Simulation summary

formula  case  functional  remark  smallest-magnitude principal component of the carbon-13 HFC tensor [MHz]  ¹³C hyperfine principal value A_2 (intermediate in magnitude) [MHz]  ¹³C hyperfine tensor eigenvalue with the largest absolute value [MHz]  core contribution to A_iso(¹³C) [MHz]
cubic diamond (carbon)  pair made of tin at a substitutional site and a carbon vacancy, charge -1, spin 1/2, about C2h symmetry, nucleus: C with 3 C at 1.51 Å and 1 Sn at 2.08 Å, 2.84 Å from the atom with the most spin, mean of 2 alike  HSE  -  -8.95  -9.28  -12.1  1.20
4H-silicon carbide  silicon-site platinum, 4H polytype, charge 0, spin 1, on the hexagonal site of Si, about Cs symmetry, nucleus: C with 4 Si at 1.88 to 1.89 Å, 4.75 Å from the atom with the most spin, mean of 2 alike  HSE  the ground state is unsure  5.45  5.48  8.69  -0.94